Q: What does r²SCAN give for zinc blende Al0.75Sc0.25N with In on 12.5% of the cation sites (stress-free, one quasi-random Al30Sc12In6N48 cell) (remark: not checked against measurements)?
A: The lattice parameter a is 4.570 Å.

Q: What does r2SCAN+rVV10 give for RuCpEt(CO)2 adsorbed on Si(100)-(2×1), with one Cl on each dimer atom (coverage 0.85 per nm², intact)?
A: The shortest adsorbate-surface H(ads)···Cl(surf) contact (non-bonded) is 2.79 Å.

Task: estimate the rev-vdW-DF2//r2SCAN+rVV10 result for the removal of one surface atom as AlH3(g) on bare RuAl(110) following hydrogen adsorption, 23.9 × 10¹⁴ cm⁻² H added (cell area 1.00 nm²) (remark: not checked against measurements; an upper bound; its electronic state is in doubt; r2SCAN+rVV10's magnetism here may be an artefact).
Answer: E<sub>rem</sub>, lowest value among the sites found, any ligands sourced from the surface 5.16 eV

Task: estimate the r²SCAN result for an In atom (bonded to 4 O; 3.52 Å from the defect) at an O vacancy (charge 0; the missing O was bonded to 3 In and 1 Zn; nearest metals Zn at 1.7 Å, In at 2.1 Å, In at 2.1 Å, In at 2.6 Å and In at 3.5 Å) in amorphous indium gallium zinc oxide with an atomic ratio of In:Ga:Zn = 2:1:1 (remark: not checked against measurements; a learned potential made the glass; with the core hole its sign may differ).
Answer: In 1s BE shift (initial state only) vs. mean In BE of the defect-free film 0.07 eV and initial-state In 1s core-level binding energy shift relative to the same atom in the defect-free structure 0.16 eV

Q: What does one-shot HSE06 on r2SCAN+rVV10 orbitals and geometries give for a Pca2_1 Hf<sub>0.5</sub>Zr<sub>0.5</sub>O<sub>2</sub> (111) slab in vacuum (5 cation layers) (3 H<sub>2</sub>O adsorbed per side and 1 H⁺ moved to the negative side from the positive side for every 45 Å², alternately stacked Hf and Zr planes, polar direction parallel to c) (remark: not checked against measurements; sensitive to the arrangement of H)?
A: The ionisation energy change ΔIE from the bare film (bulk band-edge reference, two-face average) is -0.73 eV.

Task: estimate the scalar-relativistic r2SCAN result for a pair of neutral Ne and Se atoms in vacuum (pair potential normalized to the Coulomb repulsion of the bare nuclei, lowest electronic state obtained) (remark: not checked against measurements).
Answer: screening function at an interatomic distance of 1 Å 0.0106, screening function at an interatomic distance of 1.1 Å 0.00720, screening function at an interatomic distance of 1.2 Å 0.00498, screening function at an interatomic distance of 1.3 Å 0.00352, screening function at an interatomic distance of 1.4 Å 0.00254 and screening function at an interatomic distance of 1.5 Å 0.00189

Task: estimate the HSE06 ΔSCF on r2SCAN+rVV10 geometries result for hydroxylated monoclinic HfO2(001), with 7.6 bridging OH per nm² (remark: its lab check passed, but had no case like this).
Answer: interior O 1s BE (depth ≈ 5 Å, vs. E<sub>vac</sub>, one-point calibration to experiment) 535.31 eV

Task: estimate the RPBE on r2SCAN+rVV10 geometries result for single Ti atom on freestanding GaS monolayer with one S vacancy in the top S layer (remark: the same calculation in r2SCAN+rVV10 missed its lab check).
Answer: energy at the penetration transition state, referenced to the free atom -1.78 eV and relative energy of the pass-through transition state (zero: adatom on pristine sheet) -0.82 eV

Q: What does LAK ΔSCF on r2SCAN geometries give for a Ga atom (neighbours O at 1.83, 1.86, 1.86 and 1.89 Å; nearest metal Zn at 2.83 Å) in non-crystalline Ga-Zn oxide of metal composition Ga:Zn = 1:5 (quenched sample no. 2, free of defects) (remark: not checked against measurements; a learned potential made the glass)?
A: The Ga 2p XPS binding energy shift vs. the mean over Ga atoms in the defect-free film is 0.09 eV.

Task: estimate the r2SCAN+rVV10 result for the reaction Hf(OtBu)4 → C16H35HfO4* + H* (by C-H scission; Hf(OtBu)4 = tetrakis(tert-butoxo)hafnium) at a full inhibitor layer of bis(dimethylamino)dimethylsilane (bound by SiMe2(NMe2)2 → SiC6H17N2* + ½ H2; 1.9 per nm²), less one molecule per cell, on bare Ru(0001) (1.57 nm² cell).
Answer: length of the reacting C–H bond in the transition-state structure 1.56 Å, length of the reacting H–Ru bond in the transition-state structure 1.68 Å and length of the reacting C–Ru bond in the transition-state structure 2.29 Å

Task: estimate the r²SCAN result for an O atom (bonded to 2 Ga and 1 Zn; 3.14 Å from the defect) at interstitial H (charge +1; as a hydroxyl; nearest metals Zn at 2.3 Å, In at 2.3 Å, Zn at 2.4 Å, Ga at 2.7 Å and Zn at 3.0 Å) in amorphous indium gallium zinc oxide with an atomic ratio of In:Ga:Zn = 2:1:3 (remark: not checked against measurements; a learned potential made the glass; without the cell's charged background, about 0.2 eV higher per unit of positive charge; with the core hole its sign may differ).
Answer: O 1s BE shift (initial state only) vs. mean O BE of the defect-free film 0.52 eV and initial-state O 1s core-level binding energy shift relative to the same atom in the defect-free structure 0.12 eV

Q: What does LDA give for the polar Pca2₁ phase of HfO<sub>2</sub> with 3.12 cat.% Sr and compensating vacancies on 1.56% of O sites ((111)-oriented film, ε = +3% (biaxial), one Hf<sub>31</sub>SrO<sub>63</sub> special quasirandom structure, monodomain, x1 along the long cell axis, x3 along P referenced to fluorite) (remark: not checked against measurements)?
A: The elastic constant C<sub>11</sub> is 285 GPa, the elastic constant C<sub>22</sub> is 371 GPa, the elastic constant C<sub>33</sub> is 375 GPa, the elastic constant C<sub>23</sub> is 115 GPa, the elastic constant C<sub>13</sub> is 88 GPa and the elastic constant C<sub>12</sub> is 116 GPa.

Q: What does r2SCAN+rVV10 give for the reaction Mo(MeCp)(CO)2(NO) → Mo(MeCp)(CO)(NO)* + CO (Mo(MeCp)(CO)2(NO) = dicarbonyl(methylcyclopentadienyl)(nitrosyl)molybdenum) on hydroxylated m-ZrO<sub>2</sub>(-111), bridging OH coverage 4.5 nm⁻² (supercell area of 1.33 nm²)?
A: The Mo–O bond length of the newly formed bond in the product is 2.13 Å.

Task: estimate the CCSD(T)//PBE0-D3(BJ) result for the gas-phase reaction Se(OMe)2 → SeH(OMe) + HCHO (remark: not checked against measurements).
Answer: enthalpy of activation, ΔH‡, at T = 298 K for one step 193.5 kJ/mol

Task: estimate the r2SCAN+rVV10 result for (Ca, Ta) co-doped rutile TiO<sub>2</sub> with 1 Ca and 2 Ta on Ti sites in 16 formula units (lowest-energy configuration found, relaxed to zero stress, space group P1, parent rutile axes with a ≤ b) (remark: not checked against measurements; the rutile cell can't hold a distortion that may lower it; functionals disagree on how polar it is; the cell is polar, so this may be a frozen ferroelectric's response; undoped rutile TiO2 comes out much too soft; includes local shifts around the defects).
Answer: polarization P from ionic displacements and formal charges 7.5 μC/cm²

Q: What does RPBE on rescaled r2SCAN geometries give for an isolated [111] wire in vacuum, 0.92 nm in diameter, of Ir [Fm-3m] (31 atoms per unit cell) (remark: a lower magnetic state may have been missed; functionals differ widely on its moments)?
A: The max. site magnetic moment is 0.51 μB, the min. on-site moment μ<sub>min</sub> (negative if antiparallel to μ<sub>max</sub>) is -0.07 μB and the sum of local magnetic moments per 31-atom cell is 6.95 μB.

Task: estimate the DD-PBE0 on HSE06 geometries result for Al on Ga's site next to interstitial N in wurtzite GaN [P63mc] (charge 0, spin 1/2, about C1 symmetry, nucleus: Al with 5 N at 1.85 to 2.15 Å, part of the defect, 1.85 Å from the atom with the most spin).
Answer: ²⁷Al quadrupolar coupling constant 9.51 MHz and spin density integrated over the atom's Voronoi cell 0.008 electrons

Task: estimate the DD-PBE0 on r2SCAN geometries result for interstitial Sr in organosilicate glass (SiCOH) with a CH3/Si ratio of 2/3 (E<sub>F</sub> = (E<sub>VBM</sub> + E<sub>CBM</sub>)/2) (remark: not checked against measurements; the glass is a bond-switching model).
Answer: thermodynamically stable charge state 2 e

Q: What does r²SCAN give for an Cu atom dissolved interstitially in amorphous CaMgSi<sub>2</sub>O<sub>6</sub> (q = 0, average of the lowest-energy sites of the cells) (remark: not checked against measurements; a learned potential made the glass)?
A: The solution energy relative to bulk Cu is 2.88 eV and the solution energy relative to a free Cu atom is -1.02 eV.

Task: estimate the PBE0-D3(BJ) result for the gas-phase reaction Sb(OEt)3 + NH3 → Sb(NH2)(OEt)2 + EtOH (remark: not checked against measurements; the barrier from the reactants' complex may be much higher).
Answer: ΔH‡ (298 K), one step, relative to separated reactants 61.8 kJ/mol and entropy of the transition state relative to the separated reactants at 298 K and 1 bar, single step -171 J/(mol K)

Task: estimate the GGA-PBEsol result for Pt<sub>2</sub>Si in the amorphous state (quenched from the melt) (remark: even the perfect host changes shape in PBEsol, so it may not keep this structure; a learned potential made the glass).
Answer: typical nearest-neighbor distance r<sub>NN</sub> among Si atoms 3.18 Å, Si-to-closest-Pt separation (typ.) 2.36 Å and typical nearest-neighbor distance r<sub>NN</sub> among Pt atoms 2.75 Å

Q: What does ωB97M-V//ωB97X-D3(BJ) give for the gas-phase dissociative electron attachment e⁻ + Sn(NEtMe) → Sn⁻ + NEtMe (remark: not checked against measurements)?
A: The thermochemical threshold at 0 K is 1.32 eV.

Q: What does GGA-PBEsol give for AlN (wurtzite), Ca content 8.33% and Ge content 8.33% of cation sites (fully relaxed, single Al<sub>40</sub>Ca<sub>4</sub>Ge<sub>4</sub>N<sub>48</sub> SQS) (remark: the same calculation in r2SCAN+rVV10 missed its lab check)?
A: The kt2 (electromechanical coupling) is 7.3 %.

Q: What does HSE06 ΔSCF on r2SCAN geometries give for an O atom (neighbours Zn at 1.93 Å (which has 4 O), Zn at 1.94 Å (4 O), In at 2.01 Å (5 O), Zn at 2.16 Å (5 O)) in amorphous indium gallium zinc oxide with an atomic ratio of In:Ga:Zn = 4:1:1 (quenched sample no. 1, free of defects) (remark: not checked against measurements; a learned potential made the glass)?
A: The O 1s XPS binding energy shift vs. the mean over O atoms in the defect-free film is 0.00 eV.

Task: estimate the transition-state theory on optB88-vdW//r2SCAN+rVV10 result for the reaction C-H* + RuO4 → C-(RuO4·H)* at a full inhibitor layer of pivalic acid (bound by tBuCOOH + OH* → C5H9O2* + H2O; 0.7 per nm²) on methylated a-SiO<sub>2</sub> (SiOCH model) with 2.8 Si-CH<sub>3</sub> and 1.4 OH per nm² (1.45 nm² periodic slab, gas held at 10 Pa) (remark: not checked against measurements; one patch of a glass that a learned potential made; the slab may have a lower form; with estimated vibrations).
Answer: log10 of the net rate per site in s⁻¹ at 150 °C, ignoring competing reactions -9.4, log10 of the net rate per site in s⁻¹ at 250 °C, ignoring competing reactions -7.6 and log10 of the net rate per site in s⁻¹ at 350 °C, ignoring competing reactions -7.7

Q: What does ωB97M-V/SMD//B3LYP-D4 give for the aqueous cleavage of the Si-O bond of Si(CH3)(OCH3)(CH2OC(O)(C(CH3)(=CH2)))-OCH3 by acid hydrolysis with H3O⁺ (3 further explicit waters, etchant at 1 mol/L, associative path) (remark: this method missed its lab check; probably too high, as the hydronium must stay beside the bond)?
A: The free energy of the pre-reaction complex with respect to the isolated reactants at 25 °C is 22.6 kJ/mol, the relative Gibbs energy of TS1 (Si-O bond forming and H transfer, 25 °C, separated reactants taken as zero) is 62.6 kJ/mol, the free energy of the adduct intermediate relative to the isolated reactants at 25 °C is 60.0 kJ/mol, the free energy of the second transition state (Si–O bond breaking and hydrogen transfer) with respect to the isolated reactants at 25 °C is 64.3 kJ/mol and the ΔG of the product complex vs. separated reactants (25 °C) is 26.0 kJ/mol.

Task: estimate the PBEsol (partly with r2SCAN force constants) + T-matrix and Boltzmann transport result for a niobium-for-carbon substitution (NbC) in beta-SiC (charge state +3, off-site Nb (interstitial–vacancy-like), free-carrier scattering neglected, defect concentration 1×10²⁰ cm⁻³) (remark: the same calculation in r2SCAN missed its lab check on dopants that give free carriers; the defect's scattering is probably a little low).
Answer: average rate of phonon scattering by defects at 2 THz 1.6 ns⁻¹, average rate of phonon scattering by defects at 3 THz 14 ns⁻¹, average rate of phonon scattering by defects at 4 THz 160 ns⁻¹, average rate of phonon scattering by defects at 6 THz 330 ns⁻¹, average rate of phonon scattering by defects at 8 THz 210 ns⁻¹ and average rate of phonon scattering by defects at 12 THz 230 ns⁻¹

Task: estimate the DD-PBE0 result for H_i in a-In-Ga-Zn-O (In:Ga:Zn = 3:2:1) (model 8 (174 atoms/cell)) (remark: a learned potential made the glass; the activation energy is too high, to judge by measurements).
Answer: long-range diffusion barrier relative to the most stable site, q = +1 1.12 eV

Task: estimate the PBE0-D3(BJ)/SMD//B3LYP-D4 with no outer waters result for the aqueous conversion of [Zn(C2H7NO)(OH)(H2O)]⁺ (distorted tetrahedral, singlet, ligand bound by 1 alcohol OH and 1 amine N, protonated at coordinated alcohol O) to [Zn(C2H7NO)(OH)(H2O)2]⁺ (tetrahedral, singlet, ligand bound by 1 amine N, protonated at alcohol O) (balanced by liquid water; ligand, in any protonation state: ethanolamine) (remark: not checked against measurements).
Answer: ΔG°(25 °C) 9.3 kJ/mol

Q: What does PBEsol on r2SCAN geometries give for barium interstitial in hydrogenated SiCN glass, 39 at.% hydrogen (q = 0, average of the lowest-energy sites of the cells) (remark: not checked against measurements; the glass is a bond-switching model)?
A: The solution energy relative to bulk Ba is -0.96 eV and the solution energy relative to a free Ba atom is -3.08 eV.

Task: estimate the GGA-PBEsol result for Nd-substituted rutile TiO<sub>2</sub> (12-f.u. supercell, 2 Nd_Ti, 1 oxygen vacancy) (lowest-energy configuration found, relaxed to zero stress, space group P1, parent rutile axes with a ≤ b) (remark: the same calculation in PBEsol on the r2SCAN+rVV10 structure missed its lab check; the rutile cell is partly reconstructed; the rutile cell can't hold a distortion that may lower it).
Answer: optical relative permittivity parallel to a 6.05, ε^∞_bb 6.29 and ε<sub>∞</sub> along c 6.32

Task: estimate the r2SCAN + T-matrix and Boltzmann transport result for a tantalum-for-gallium substitution (TaGa) in monoclinic Ga<sub>2</sub>O<sub>3</sub> (octahedral Ga site, +2 charge state, free-carrier scattering neglected, defect concentration 1×10²⁰ cm⁻³) (remark: this method missed its lab check on dopants that give free carriers; the defect's scattering is probably a little low; the longest shear waves are probably too slow).
Answer: average rate of phonon scattering by defects at 1 THz 0.92 ns⁻¹